{"compound": "(101) surface of α-cristobalite SiO2 with 4.9 Q³ silanols/nm²", "system": "band of the O-H stretch of OH bonded to Hf (the 2nd highest in wavenumber of 3 such; one mode per cell) at the reacting site after the step O-Hf(C5H5)(OH)2* + H2O → O-Hf(OH)3* + CpH (earlier: HfCp(NMe2)3 binds at O-H and loses NMe2 as HNMe2, then H2O replaces the grafted group's NMe2 with OH, releasing HNMe2 (twice)), computational cell 1.6 nm² in area", "method": "DFT (PBEsol)", "remark": "not checked against measurements; the product may have lower forms", "infrared intensity (per cell, field normal to the surface) [km/mol]": 13}